First-principles data

B1 gallium(III) nitride was studied in r2SCAN meta-GGA, where its elastic shear modulus equals 163 GPa and its E equals 400 GPa. Experiment gives GaN (P63mc) a shear modulus of 118 GPa and a Young's modulus of 320 GPa.
Within r2SCAN meta-GGA, pyrochlore-type indium pyrosilicate is found to have an elastic shear modulus of 109 GPa and an E of 287 GPa.
Within r2SCAN meta-GGA, NaMn₄N₄ (I4/m, No. 87) is found to have an elastic shear modulus of 52.1 GPa and an E of 135 GPa.
Within r2SCAN meta-GGA, Zr2GeN (P63/mmc) is found to have an elastic shear modulus of 81 GPa and an E of 209 GPa.
LiTiPtAl (F4̄3m, No. 216) was studied in r2SCAN+rVV10, where its elastic shear modulus equals 93 GPa and its E equals 231 GPa.
BaSrAu₂Bi₂ (P3̄m1, No. 164) was studied in r2SCAN+rVV10, where its elastic shear modulus equals 26 GPa and its E equals 66 GPa.
Sc2IrCd (Pmmm) was studied in r2SCAN meta-GGA, where its elastic shear modulus equals 38 GPa and its E equals 102 GPa.
Within GGA-PBEsol, Ni₇Si (Fm3̄m, No. 225) is found to have an elastic shear modulus of 98 GPa and an E of 259 GPa.
Within r2SCAN+U, Ni₈AlB₁₅O₃₂ (P1, No. 1) is found to have an elastic shear modulus of 117 GPa and an E of 295 GPa.
Within r2SCAN meta-GGA, SrLaInO₄ (Pmc2₁, No. 26) is found to have an elastic shear modulus of 51 GPa and an E of 134 GPa.
Ca₂NbO₄ (Pbam, No. 55) was studied in r2SCAN meta-GGA, where its elastic shear modulus equals 62 GPa and its E equals 160 GPa.
Within r2SCAN meta-GGA, NaGdTiO₄ (Pbcm, No. 57) is found to have an elastic shear modulus of 53 GPa and an E of 139 GPa.
LaLuO₂ (R3̄m, No. 166) was studied in r2SCAN meta-GGA, where its elastic shear modulus equals 96 GPa and its E equals 232 GPa.
Ca₂Pd₃Ge (R3̄m, No. 166) was studied in r2SCAN meta-GGA, where its elastic shear modulus equals 36 GPa and its E equals 97 GPa.
Within GGA-PBEsol, Sc₄Te₂Se (R3̄m, No. 166) is found to have an elastic shear modulus of 36 GPa and an E of 92 GPa.
Within r2SCAN+rVV10, Cu₂SiSeS₂ (Imm2, No. 44) is found to have an elastic shear modulus of 36 GPa and an E of 95 GPa.
Ti₂SiAs₃ (P4̄m2, No. 115) was studied in r2SCAN meta-GGA, where its elastic shear modulus equals 75 GPa and its E equals 187 GPa.
ZrTi₇V₁₆O₃₂ (I4̄2m, No. 121) was studied in r2SCAN+U, where its elastic shear modulus equals 65 GPa and its E equals 174 GPa.
Within r2SCAN meta-GGA, CaAg₅In (I4̄m2, No. 119) is found to have an elastic shear modulus of 21 GPa and an E of 57 GPa.
NiFeV₄O₁₂ (C2, No. 5) was studied in r2SCAN+U, where its elastic shear modulus equals 30 GPa and its E equals 77 GPa.
Within r2SCAN meta-GGA, BaAg3Te3 (P63/m) is found to have an elastic shear modulus of 7 GPa and an E of 19 GPa.
RuPt15Si8 (F-43m) was studied in r2SCAN meta-GGA, where its elastic shear modulus equals 72 GPa and its E equals 196 GPa.
Cd₃IrO₆ (R3̄, No. 148) was studied in r2SCAN meta-GGA, where its elastic shear modulus equals 36 GPa and its E equals 99 GPa.
Ca2MnWO6 (P21/c) was studied in r2SCAN+U, where its elastic shear modulus equals 70 GPa and its E equals 180 GPa.